First-principles data

## orthorhombic titanium monosilicide (TiSi) (space group Pnma), rearranged defect that replaces one Ti with B
RPBE results
remark: not checked against measurements
formation energy relative to that of interstitial B next to a vacancy of Ti: -0.31 eV